Hf1 N6 W5 (P-31m, #162) by GGA-PBE -> density of states within about 0.4 eV of the Fermi energy 0.420 states/eV per atom
Cu1 In1 Se2 (11-20) (P3m1, #156), thickness t = 6.1 Å by GGA-PBEsol -> calculated band gap 0.6 eV [observed: bulk Cu1 In1 Se2 (chalcopyrite, I-42d): band gap = 1.04 eV]
Al2 As1 Ga1 Sb2 (010) (Imm2, #44), thickness t = 19.1 Å by r²SCAN -> electron affinity (EA) 4.2 eV
Mo1 N2 Ti1 (P-6, #174) by AM05 (remark: doubtful) -> density of states within about 0.4 eV of the Fermi energy 0.229 states/eV per atom